Within r²SCAN+D3(BJ), Br₅INa₂Pt in P1, No. 1 is found to have a mean nearest-neighbour distance of Br of 2.503 angstrom.
Within r²SCAN+rVV10, WTlOI3Br in Cm is found to have a mean nearest-neighbour distance of Br of 2.542 angstrom and a mean nearest-neighbour distance of I of 2.719 angstrom.
Br₂I₂OTlW in C2/m, No. 12 was studied in r²SCAN+rVV10, where its mean nearest-neighbour distance of Br equals 2.518 angstrom and its mean nearest-neighbour distance of I equals 2.720 angstrom.
Within GGA-PBEsol, Br₂ClH₃I₃K₃ in P1, No. 1 is found to have a mean nearest-neighbour distance of Br of 1.551 angstrom.
Within GGA-PBEsol, Ag₂BrCl₅Pb₂ in Cm, No. 8 is found to have a mean nearest-neighbour distance of Br of 2.845 angstrom and a mean nearest-neighbour distance of Cl of 2.604 angstrom.
potassium tetrabromomercurate (K₂HgBr₄) in C2/m, No. 12 was studied in r²SCAN, where its mean nearest-neighbour distance of Br equals 2.820 angstrom.
Within r²SCAN+rVV10, Br₂CaCl₄Pb₂ in Cm, No. 8 is found to have a mean nearest-neighbour distance of Br of 2.911 angstrom and a mean nearest-neighbour distance of Cl of 2.774 angstrom.
Within GGA-PBEsol, KIBr in C2/m is found to have a mean nearest-neighbour distance of Br of 2.708 angstrom and a mean nearest-neighbour distance of I of 3.131 angstrom.
Br₃GaRb in C2/m, No. 12 was studied in r²SCAN, where its mean nearest-neighbour distance of Br equals 2.395 angstrom.
Cs2Sn2Br4ClI in Amm2 was studied in HSE, where its mean nearest-neighbour distance of Br equals 2.843 angstrom.